Calculations on NaBiS2 in P4/mmm (pressure: 3 GPa) with r²SCAN yield a lattice parameter along the a axis of 3.997 Å, a unit-cell parameter c of 5.460 Å, a density of 5.636 g/cc, a mean NN distance of 2.730 Å, a distance from sodium to the closest atom in its first coordination shell of 2.730 Å and a d_max from Na to its first coordination shell of 2.826 Å.

With PBEsol, we obtain for YAlO3 in R-3c a ΔEf of -3.45 eV atom⁻¹. As measured, YAlO3 (perovskite, Pnma) has a formation enthalpy of -1813.4 kJ/mol (298 K).